DFT results

r2SCAN meta-GGA predicts that the point defect Re_i in vanadium aluminium carbide (V2AlC) [P6_3/mmc] (remark: not checked against measurements) has a Re defect formation energy (reference: elemental bulk Re) of 4.12 eV. r2SCAN meta-GGA predicts that Ru on Rh's site in RhSi [Pnma] (remark: not checked against measurements) has a Ru impurity formation energy, referenced to bulk Ru and bulk Rh of 0.51 eV. RPBE on r2SCAN geometries predicts that the point defect Be_Ni in trinickel silicide (Ni3Si) [Pm-3m] (remark: not checked against measurements) has a Be impurity formation energy, referenced to bulk Be and bulk Ni of -0.25 eV. optB86b-vdW on r2SCAN geometries gives the point defect Os_i in tungsten silicide (WSi2) [I4/mmm] (remark: not checked against measurements; may not be converged with the cell's size) an Os defect formation energy (reference: elemental bulk Os) of 6.01 eV. optB86b-vdW on r2SCAN geometries predicts that the point defect Ir_i in wolfram (W) [Pm-3n] (remark: not checked against measurements) has an Ir defect formation energy (reference: elemental bulk Ir) of 6.67 eV. PBEsol on r2SCAN geometries gives the point defect Zn_i in Ta4N5 [I4/m] (remark: not checked against measurements) a Zn defect formation energy (reference: elemental bulk Zn) of 2.15 eV. PBEsol on r2SCAN geometries predicts that the point defect Os_Ir in iridium(IV) oxide (IrO2) [P4_2/mnm] (remark: not checked against measurements) has an Os impurity formation energy, referenced to bulk Os and bulk Ir of -0.50 eV. r2SCAN+rVV10 on r2SCAN geometries gives an extra Be atom in organosilicate glass (SiCOH) with two methyl groups to three Si (charge +1, Fermi level at mid-gap, mean over cells' lowest sites) (remark: not checked against measurements; the glass is a bond-switching model) a formation energy in the Be-rich limit (bulk Be reference) of 1.91 eV and an E_sol vs. isolated Be atom of -1.97 eV. r2SCAN meta-GGA predicts that the point defect W_Al in AlOs [Pm-3m] (rich limits from the elemental reference phases or the onset of spontaneous vacancy formation, neglecting secondary compound phases) (remark: not checked against measurements) has a defect formation energy of dissolved W, Os-rich chemical potentials, bulk W reference of -0.81 eV and a defect formation energy of dissolved W, Al-rich chemical potentials, bulk W reference of 0.07 eV. PBEsol on r2SCAN geometries predicts that the point defect Os_Ta in tantalum(IV) carbide (TaC) [Fm-3m] (rich limits from the elemental reference phases or the onset of spontaneous vacancy formation, neglecting secondary compound phases) (remark: not checked against measurements) has a defect formation energy of dissolved Os, Ta-rich chemical potentials, bulk Os reference of 3.01 eV and a defect formation energy of dissolved Os, C-rich chemical potentials, bulk Os reference of 2.58 eV. PBEsol on r2SCAN geometries predicts that Mn on N's site in Nb4N3 [I4/mmm] (the lowest of the inequivalent sites, rich limits set by the pure elements or spontaneous vacancies, ignoring other compounds) (remark: not checked against measurements) has a defect formation energy of dissolved Mn, Nb-rich chemical potentials, bulk Mn reference of 3.57 eV and a defect formation energy of dissolved Mn, N-rich chemical potentials, bulk Mn reference of 6.28 eV. RPBE on rescaled r2SCAN geometries predicts that B bound to the Nb vacancy in columbium carbide (NbC) [Fm-3m] (B coordinated by 3 C, vacancy formation energy included, B from B2H6 releasing H2, removed Nb referenced to elemental Nb) (remark: not checked against measurements; the defect's cell may have distorted, which slightly raises its energy) has an energy of solution ΔE_sol (ZPE not included) of 4.46 eV and a solution energy including r2SCAN zero-point energy of 4.15 eV. RPBE on r2SCAN geometries gives Nb on Al's site in Mo3Al [Pm-3n] (rich limits set by the pure elements or spontaneous vacancies, ignoring other compounds) (remark: not checked against measurements) a defect formation energy of dissolved Nb, Mo-rich chemical potentials, bulk Nb reference of 0.64 eV and a defect formation energy of dissolved Nb, Al-rich chemical potentials, bulk Nb reference of 1.56 eV. PBEsol on r2SCAN geometries predicts that an excess Sb atom in non-crystalline AlN (+1 charge state, Fermi level at the middle of the gap, averaged over supercells using the most stable site in each) (remark: not checked against measurements; a learned potential made the glass; the glass settled further in some cells) has a formation energy in the Sb-rich limit (bulk Sb reference) of 1.95 eV and an E_sol vs. isolated Sb atom of -1.15 eV. r2SCAN+rVV10 on r2SCAN geometries gives an extra Fe atom in amorphous Si3N4 (charge +1, Fermi level at mid-gap, mean over cells' lowest sites) (remark: not checked against measurements; a learned potential made the glass; the guest binds to a flaw of the glass in some cells) a formation energy in the Fe-rich limit (bulk Fe reference) of 1.50 eV and an E_sol vs. isolated Fe atom of -3.39 eV. optB86b-vdW on r2SCAN geometries predicts that the point defect Mn_i in tantalum(III) nitride (TaN) [P-6m2] (remark: not checked against measurements) has a Mn defect formation energy (reference: elemental bulk Mn) of 7.48 eV. optB86b-vdW on r2SCAN geometries predicts that the point defect Ti_Zr in zirconium boride (ZrB2) [P6/mmm] (remark: not checked against measurements; may not be converged with the cell's size) has a Ti impurity formation energy, referenced to bulk Ti and bulk Zr of 0.30 eV. r2SCAN meta-GGA predicts that the point defect Cd_Al in ruthenium monoaluminide (RuAl) [Pm-3m] (remark: not checked against measurements) has a Cd impurity formation energy, referenced to bulk Cd and bulk Al of 3.13 eV. r2SCAN+rVV10 on r2SCAN geometries gives an excess Sn atom in non-crystalline Zr2Al2O7 (+2 charge state, Fermi level at the middle of the gap, averaged over supercells using the most stable site in each) (remark: not checked against measurements; a learned potential made the glass) a formation energy in the Sn-rich limit (bulk Sn reference) of 0.71 eV and an E_sol vs. isolated Sn atom of -2.68 eV. RPBE on rescaled r2SCAN geometries gives the point defect C_i in Al3Ru2 [I4/mmm] (C incorporated from CH4 with loss of H2, at its preferred site coordinated to 2 Al and 4 Ru) (remark: not checked against measurements) an energy of solution ΔE_sol (ZPE not included) of 3.09 eV and a solution energy including r2SCAN zero-point energy of 2.56 eV. RPBE on r2SCAN geometries predicts that the point defect Sn_Nb in niobium(III) nitride (NbN) [P-6m2] (rich limits from the elemental reference phases or the onset of spontaneous vacancy formation, neglecting secondary compound phases) (remark: not checked against measurements) has a defect formation energy of dissolved Sn, Nb-rich chemical potentials, bulk Sn reference of 4.90 eV and a defect formation energy of dissolved Sn, N-rich chemical potentials, bulk Sn reference of 2.99 eV. RPBE on r2SCAN geometries predicts that an extra Pt atom in amorphous Ta39Al14N47 (relaxed from the largest voids, mean over sites) (remark: not checked against measurements; a learned potential made the glass; an estimate, as the glass settled further at some sites) has a formation energy in the Pt-rich limit (bulk Pt reference) of -0.16 eV. r2SCAN+rVV10 gives one He atom in a-WO3 (lowest-energy solute site in one amorphous cell, centred 3.01 Å from the nearest atom of the solute-free host, minimum solute–host separation r(He–O) = 3.02 Å) (remark: not checked against measurements; a learned potential made the glass; its cells are open ones, with large voids) a solution energy (relative to the free gas, negative if bound) of -0.03 eV and a ΔZPE of dissolution of 0.01 eV. PBEsol on r2SCAN geometries gives an excess Ag atom in non-crystalline La2Si2O7 (+2 charge state, Fermi level at the middle of the gap, averaged over supercells using the most stable site in each) (remark: not checked against measurements; a learned potential made the glass; the glass settled further in some cells) a formation energy in the Ag-rich limit (bulk Ag reference) of 2.99 eV and an E_sol vs. isolated Ag atom of -0.10 eV.